Computed values

Compound; Symmetry; Case; Method; Remark; Result
Sn2HfSiO8; P2; -; DFT-PBEsol; doubtful; mh* (harmonic average over directions) 2.393 m_0
SnZnSeTe; No. 156; -; DFT-PBEsol; doubtful: the gap is so narrow that the bands may be inverted; mh* (harmonic average over directions) 0.438 m_0
NaZnCO3F; No. 187; under 6 GPa; DFT (r2SCAN); doubtful; mh* (harmonic average over directions) 2.484 m_0
La2O2Se; No. 164; -1% strain applied along the [0001] axis; optB88-vdW; -; mh* (harmonic average over directions) 0.933 m_0
CsTlTiH6; P3m1; -; DFT (r2SCAN); -; mh* (harmonic average over directions) 2.373 m_0
Ga3AlIn2N6; No. 157; -; DFT-PBEsol; -; mh* (harmonic average over directions) 0.380 m_0
SnSi5; No. 11; biaxially strained by +1% in the (001) plane; DFT-PBEsol; doubtful: the gap is so narrow that the bands may be inverted; mh* (harmonic average over directions) 0.234 m_0
RbGeBrI2; No. 8; uniaxially strained by +3.6% along [001], zero transverse strain; DFT-PBEsol; -; "mh* (harmonic average over directions) 0.145 m_0; axial stress under uniaxial loading (tensile positive) 0.693 GPa"